MgNb2O6 (Pbcn) by HSE06 hybrid DFT => κL along the highest-κL direction (BTE, HSE06, 300 K) 7.68 W/m·K
In2SnTe (I-42d), temperature: 300 by HSE06 hybrid DFT (remark: k-mesh untested) => κL along the highest-κL direction (BTE, HSE06, 300 K) 4.15 W/m·K, isotopically pure mean κL at 300 K (HSE06, BTE) 4.06 W/m·K, aa component of the lattice thermal conductivity tensor at 300 K (phonon Boltzmann equation, DFT-HSE06) 4.15 W/m·K, κL along b at 300 K (BTE, HSE06) 4.15 W/m·K, lattice part of the thermal conductivity parallel to c at 300 K (Boltzmann transport theory, HSE06 hybrid DFT) 3.78 W/m·K